At the r2SCANh level, monoclinic ordered BeTe0.25S0.75 (Pm) shows a computed band gap of 2.59 eV.
At the HSE level, tetragonal PtRuSc2 (P4/mmm) (+2% biaxial strain in the (100) plane) shows a computed band gap of 0.00 eV.
According to GW (G0W0@HSE06), cubic AlCl6Cs2Li (Fm-3m) has a computed band gap of 7.08 eV.
According to rVV10, CrSBr (Pmmn) has a computed band gap of 0.37 eV. In the lab, it shows a band gap of 1.5 eV (FeOCl type, electronic gap, approximate).
According to HSE, tetragonal BCuHg2S4 (I-4) (+1.5% uniaxial strain along [100], other dimensions held) has a computed band gap of 1.24 eV.
According to HSE, tetragonal Al3Cu3Se8Si (P-4) has a computed band gap of 2.60 eV.
At the HSE03 level, tetragonal HfMnNiTi (P4mm) shows a computed band gap of 0.00 eV.
At the HSE level, monoclinic GaO4Rb2Sc (P2/m) (on the lattice of K2GaScO4) shows a computed band gap of 5.04 eV.
According to HSE, monoclinic CdHgMgSe3 (Cm) has a computed band gap of 1.54 eV.
At the DD-RSH-CAM level, AlPS2TeSe (P1) (1 + 1 superlattice) shows a computed band gap of 2.38 eV.
According to HSE, monoclinic ordered Zr0.5Hf0.5Se2 (C2/m) has a computed band gap of 1.05 eV.
At the r2SCAN+rVV10 level, tetragonal CrRh4 (I4/m) (+1% uniaxial strain along [100], other dimensions held) shows a computed band gap of 0.00 eV.
According to r²SCAN, rhombohedral ordered HgSe0.75Te0.25 (R-3m) has a computed band gap of 0.00 eV.
According to HSE, hexagonal Mg3Y (P63/mmc) (on the lattice of YAl3) has a computed band gap of 0.00 eV.
According to GGA-PBEsol, B1 FLi has a computed band gap of 9.09 eV. Experiment gives it a band gap of 13.7 eV (rock salt, mostly low-temperature values).
According to HSE, rhombohedral ordered Cd0.5Hg0.25Zn0.25S (R3m) (+2% uniaxial strain along [1-100]) has a computed band gap of 1.52 eV.
At the HSE level, rhombohedral N8Si3Zr3 (R-3m) shows a computed band gap of 2.12 eV.
According to HSE, rhombohedral LiS2Sm (R-3m) has a computed band gap of 0.00 eV.
At the HSE level, rhombohedral ordered Si0.1Ge0.9 (R3m) shows a computed band gap of 0.85 eV.
According to PBEsol+SOC, tetragonal MnSnZn (P4/nmm) (on the lattice of MgMnSn) has a computed band gap of 0.00 eV.
According to DD-RSH-CAM+SOC, Ta2O5 (Cmmm) has a computed band gap of 4.75 eV. In experiments on Ta2O5 (phase not stated), the band gap is 3.9 eV.
At the r2SCAN+rVV10 level, RuCoNiAl3 (P4mm) (-1% biaxial strain in the (001) plane) shows a computed band gap of 0.00 eV.
According to vdW-DF-cx, monoclinic Mg3STe2 (Cc) (at 0.5 GPa) has a computed band gap of 2.41 eV.
At the HSE level, monoclinic Ge3S2Se2Sn3Te2 (Cm) (remark: doubtful: it relaxed to a cell whose proportions differ from the given one's by over 8%) shows a computed band gap of 0.83 eV.